DFT results

formula & symmetry & functional & bulk modulus K [GPa] \\
\hline
Zn2InNbN4 & Pm & r²SCAN+rVV10 & 168 \\